First-principles data

Crystal & System & Theory & Remark & Result \\
\hline
substitutional silicon on an tungsten site in a-WSi2 & mean over sites & PBEsol on r2SCAN geometries & not checked against measurements; a learned potential made the glass; the glass settled further at some sites & energy of substitution with Si and W chemical potentials taken from the bulk elements 1.45 eV \\
EtI adsorbed on amorphous SiO2 with 4.1 OH per nm² & coverage 0.69 per nm², intact & rev-vdW-DF2//r2SCAN+rVV10 & the same calculation in r2SCAN+rVV10 missed its lab check; one small patch, and a learned potential made the glass; the surface is metastable, as it has a lower form & binding energy to the surface (negative if bound) -0.73 eV \\
exchange reaction WO2Cl2(g) + AlH3(g) → WH(O)2Cl(g) + AlH2Cl(g) & - & transition-state theory with Eckart tunneling on ωB97M-V//ωB97X-D3(BJ) & not checked against measurements; in ωB97M-V at 300 °C it's limited by collisions, so only an upper bound; overstated, as the saddle lies below the reactants & log10 of the bimolecular rate constant in cm³/(molecule·s) at 100 °C (high-pressure limit) -9.4; log10 of the bimolecular rate constant in cm³/(molecule·s) at 200 °C (high-pressure limit) -9.3; log10 of the bimolecular rate constant in cm³/(molecule·s) at 300 °C (high-pressure limit) -9.3; log10 of the bimolecular rate constant in cm³/(molecule·s) at 400 °C (high-pressure limit) -9.3 \\
WSe2 (2H, freestanding monolayer, 2% biaxial tension) with Re in place of one W atom & - & HSE06 hybrid DFT & - & preferred charge state when the Fermi level lies at the middle of the band gap 1 e; largest stable q (signed) 1 e; minimum stable defect charge q_min 0.00 e \\
interstitial N in a stack of amorphous HfO2 between TiN(111) electrodes with 5.2 more O per nm² & 1.6 Å from the electrode's outer plane at interface 1, 8.6×10¹³ per cm² & HSE06 hybrid DFT & one site in one model; the defect moves or rebonds away from this site; includes a wider rearrangement of the stack; run without spin; only its sign was checked against measurements & change in electron barrier height, ΔΦ_B,n (positive = higher EWF) -0.12 eV \\
initially bare Ru(0001), after adsorbing 1.3 N per nm² & reaction NH3(g) → N(surface) + 3/2 H2(g), 0.76 nm² cell & RPBE//r2SCAN+rVV10 & r2SCAN+rVV10 missed its lab check & avg. reaction energy, zero to current coverage 0.02 eV \\
Si4O5N2/Si(001) & O atom (bonded to 2 Si at 1.59 to 1.63 Å with an angle of 154°; 2.6 Å from the defect's centre; 0.4 Å into the amorphous Si4O5N2 from the interface) at interstitial H (charge +1; 1.0 Å into the Si from the interface) in a stack & HSE06 ΔSCF & atoms' shifts narrowly missed their lab check; one small model of the interface & O 1s binding energy shift relative to the average inside the defect-free amorphous Si4O5N2 0.18 eV \\
the reaction Ta(CH3O)N* → Ta(CH3O)* + N* on N-terminated ε-TaN(10-11) & - & rev-vdW-DF2 & the saddle has no imaginary mode on a rigid slab & stretched Ta-N bond length in the TS geometry (bond breaking) 3.39 Å; net Bader charge on the adsorbate in the activated complex -0.48 e; zero-point energy correction to the forward activation energy -0.02 eV \\
the aqueous equilibrium [Fe(H2O)6]²⁺ + NO3⁻ ⇌ [Fe(NO3)(H2O)5]⁺ + H2O & ligand, in any protonation state: nitrate & PBE0-D3(BJ)/SMD//B3LYP-D4 with 12 explicit outer waters & the same calculation in ωB97M-V/SMD missed its lab check; the method's mean absolute error on like measurements is 2.2 log units & common logarithm of the equilibrium binding constant at 25 °C -0.9 \\
a free-standing (111) film of 5 cation layers cut from polar orthorhombic (Pca21) ZrO2 & polar axis c, with 2 H2O taken up on each face per 46 Å² cell & r2SCAN on r2SCAN+rVV10 geometries & not checked against measurements; it may have no barrier to the lower form; sensitive to the arrangement of H; only metastable & E_vac at the face with positive polarisation charge referenced to E_vac at the face with negative polarisation charge -1.28 eV \\
gaseous CCl2 & name: dichloromethylene & CCSD(T)//ωB97X-D3(BJ) & not checked against measurements & electron affinity at the fixed neutral geometry 1.16 eV; anion VDE 1.89 eV \\
a-InGaZnO4 (cooling rate 270 K/ps) & O atom (neighbours Ga at 1.87 Å (which has 4 O), Ga at 2.04 Å (5 O), Zn at 2.24 Å (5 O), In at 2.25 Å (6 O), Zn at 2.48 Å (3 O); 3.72 Å from the defect) at an O vacancy (charge 0; the missing O was bonded to 1 In and 2 Zn; nearest metals Zn at 1.4 Å, In at 1.7 Å, Zn at 1.8 Å, In at 3.2 Å and Zn at 3.5 Å) & r2SCAN meta-GGA & not checked against measurements; a learned potential made the glass; the structure isn't a minimum in HSE06; with the core hole its sign may differ & initial-state contribution to the O 1s binding energy shift from the average over O atoms in the defect-free film 0.41 eV; initial-state contribution to the O 1s binding energy shift, referenced to the same atom with no defect present -0.15 eV \\
fluorinated silicate glass (SiOF) containing 7 at.% F (Si36F8O68 cell) & one Ne atom, at one cell's lowest site, centred 2.92 Å from the nearest atom of the undisturbed glass, closest contact Ne to O 2.94 Å & r2SCAN+rVV10 & not checked against measurements; the glass is a bond-switching model & energy of solution from the gas phase (negative if energetically favourable) -0.15 eV; vibrational zero-point contribution to the solution energy E_sol 0.01 eV \\
SiCl4 adsorbed on RhSi(011) (MnP type, b < a < c setting) with Si termination & - & detailed balance with unit sticking on optB88-vdW//rev-vdW-DF2 & the same calculation in rev-vdW-DF2 missed its lab check on binding energies & log10 of the desorption rate constant in s⁻¹ at 200 °C 10.4; log10 of the desorption rate constant in s⁻¹ at 300 °C 11.2; log10 of the desorption rate constant in s⁻¹ at 400 °C 11.7 \\
Ni_2 on one layer of hexagonal BN (h-BN) & lowest form found, unreacted with the surface & DFT (PBEsol) & the same calculation in r2SCAN+rVV10 missed its lab check & E_b = [n E_adatom/slab − E_cluster/slab − (n − 1) E_slab]/n 0.61 eV; energy cost of splitting off one atom as an isolated adatom 1.23 eV; energy per metal atom referenced to the bulk phase of the metal 3.32 eV; E_b/n relative to isolated gas-phase atoms (positive = bound) 2.14 eV \\
w-AlN:Y with Y at 16.7% of cation sites & stress-free, one quasi-random Al40Y8N48 cell & DFT-LDA & the same calculation in r2SCAN+rVV10 missed its lab check & kt² 11.8 % \\